| Compound | Space group | Functional | Remark | Magnetic moment [μB/atom] |
|---|---|---|---|---|
| Li2NiMo3N6 | P63/mcm | r2SCAN | - | 0.00 |
| Mg3Fe13V8O32 | C2/m | r2SCANh | the magnetic order is undecided | 0.00 |
| LaCo2AlO5 | P21/c | r2SCAN+U | the magnetic order is undecided | 0.00 |
| Ti3W | P21/m | r2SCAN | - | 0.00 |